Calculated properties

compound; space group; experiment; method; remark; result
double perovskite CoCa2TeO6; -; -; r²SCAN+U; -; "mean-field critical temperature 12 K; Weiss temperature θW -21 K; spin-wave bandwidth 3.1 meV; maximum spin-wave velocity 0.55 km/s; min. magnon speed 0.20 km/s"
NiGeTe; Pmn2_1, no. 31; -; r²SCAN; -; "volume-normalized absorption cross section of a small nanosphere in water (400–700 nm) 10 μm²/μm³; volume-normalized absorption cross section of a small nanosphere in water (700–1350 nm) 3.1 μm²/μm³"
Co3(PO4)2·H2O; P21/c; -; r²SCAN+U; -; E(VB) − E(VB−1) in the spin channel of the valence-band maximum 0.00 eV
YbCaAsBr; R3m, no. 160; -; HSE; -; "theoretical direct band gap 1.55 eV; theoretical band gap with SOC 0.92 eV; theoretical lowest direct energy gap with spin–orbit effects 1.01 eV"
TiTaFe2; P4/mmm; -; r²SCAN; -; "CIELAB lightness L* 78; a* coordinate in CIELAB color space 2; b* value 1; C* 2"
Sr6AsP3; P21/c; -; r²SCAN+rVV10; -; "elastic constant C44 17.4 GPa; elastic constant C55 15.3 GPa; elastic constant C66 13.1 GPa; elastic constant C15 -0.5 GPa; elastic constant C25 2.5 GPa; elastic constant C35 -3.1 GPa"
PuAuKSe3; Cmcm, no. 63; -; r²SCAN+rVV10; -; total magnetic moment per atom 0.00 μB per atom
Ga2InAu6; C2/c, no. 15; -; r²SCAN; -; worst-axis resistivity scaling figure of merit ρ0 × λ 17.4 ×10⁻¹⁶ Ω m²
Bi2RhCoTi2; Pm, no. 6; -; r²SCAN shifted to the HSE06 gap; -; "theoretical excess of the optical onset over the energy gap 0.60 eV; lowest photon energy with direct absorption coefficient α_dir ≥ 10 μm⁻¹ 1.84 eV; direct-transition absorption coefficient α(589 nm) 58 per μm; ideal PCE at 0.5 μm absorber thickness (direct transitions only) 17.1 %"
FeTb6Sb2; P-62m, no. 189; -; r²SCAN+rVV10; -; magnetic moment at the iron sites with 4f moments omitted -2.67 μB
tin diselenide; Ibam, no. 72; -; r²SCAN+rVV10; -; "mean Bader charge on tin atoms 1.29 e; mean Bader charge on selenium atoms -0.64 e"
Ti3K4S14; C2/c, no. 15; -; r²SCAN+SOC; -; "spin splitting ΔEVB 0.00 meV; spin-splitting coefficient αVB 0.00 eV Å; conduction-band spin splitting 0.00 meV; spin-splitting coefficient α for conduction electrons 0.00 eV Å"
lanthanum fluoride; Pmmn, no. 59; LaF3 (P-3c1): band gap 10.0 eV (approximate); r²SCAN; -; theoretical direct band gap 6.27 eV
Pd6AuSn; C2/m; -; r²SCAN; -; "elastic constant C11 236 GPa; elastic constant C12 160 GPa; elastic constant C13 128 GPa; elastic constant C22 205 GPa; elastic constant C23 145 GPa; elastic constant C33 247 GPa"
NaSr2CeS4; P2/m; -; HSE; -; theoretical direct band gap 2.64 eV
Zn3Ag4Mg2; C2/m, no. 12; -; r²SCAN; -; "volume-normalized absorption cross section of a small nanosphere in water (400–700 nm) 16 μm²/μm³; volume-normalized absorption cross section of a small nanosphere in water (700–1350 nm) 2.4 μm²/μm³"
C15H11BrN2O; P-1, no. 2; -; r²SCAN+rVV10; -; "absolute value of the nuclear quadrupole coupling constant of bromine 569 MHz; frequency of the uppermost Br NQR line 285 MHz"
Cs3Hg2F9; P-3m1; -; r²SCAN shifted to the HSE06 gap; -; "theoretical excess of the optical onset over the energy gap 0.00 eV; lowest photon energy with direct absorption coefficient α_dir ≥ 10 μm⁻¹ 0.70 eV; direct-transition absorption coefficient α(589 nm) 16 per μm; ideal PCE at 0.5 μm absorber thickness (direct transitions only) 12.7 %"
RuCuLi2F8; Cmmm, no. 65; -; r²SCAN; -; "E above hull 20 meV/atom; cohesive energy (E_coh) 4.07 eV atom⁻¹; mass per unit volume 4.14 g/cc"
Pt9Cr2Hf; P4/mmm, no. 123; -; r²SCAN; -; "electronic density of states N(EF) with SO coupling 0.95 per eV per atom; binding energy per atom relative to free atoms (SOC included) 5.53 eV atom⁻¹"
PdNi4Sc5; P4/mmm, no. 123; -; r²SCAN; -; "mean Bader charge on scandium atoms 1.50 e; mean Bader charge on nickel atoms -1.50 e; mean Bader charge on palladium atoms -1.51 e"
AuNdBaSe2S; Cmcm, no. 63; -; r²SCAN+rVV10 shifted to the HSE06 gap; 4f levels left out; "theoretical excess of the optical onset over the energy gap 0.49 eV; lowest photon energy with direct absorption coefficient α_dir ≥ 10 μm⁻¹ 3.04 eV; direct-transition absorption coefficient α(589 nm) 0.00 per μm; ideal PCE at 0.5 μm absorber thickness (direct transitions only) 12.0 %"
CeRbSe2; R-3m, no. 166; -; r²SCAN+rVV10 shifted to the HSE06 gap; -; "lowest photon energy with direct absorption coefficient α_dir ≥ 1 μm⁻¹ 3.18 eV; theoretical excess of the optical onset over the energy gap 0.15 eV; lowest photon energy with direct absorption coefficient α_dir ≥ 10 μm⁻¹ 5.05 eV; direct-transition absorption coefficient α(589 nm) 0.00 per μm; ideal PCE at 0.5 μm absorber thickness (direct transitions only) 2.2 %"
ScRhZn2; Pmmn; -; r²SCAN; -; "dNN(Zn–Zn) 2.65 angstrom; Rh–Zn nearest-neighbor distance 2.68 angstrom; Sc–Rh nearest-neighbor distance 2.73 angstrom"